Computed values

| Compound | Space group | System | Functional | Density [g/cm³] |
|---|---|---|---|---|
| KSc₂F₇ | C2 | spin polarization neglected | r²SCAN+U | 2.50 |